crystal; space group; case; theory; remark; E_form [eV]
WTiSe4; P-6m2; neutral Se vacancy (next to 3 Ti), 24-atom cell, from the pure elements; PET-MAD-S 1.6 (machine-learned potential); doubtful: it includes the strain energy of another functional's geometry; 1.65
VTaNbC3; P3m1; neutral V-on-Nb antisite, 24-atom cell, from the pure elements; DFT-LDA; -; 0.40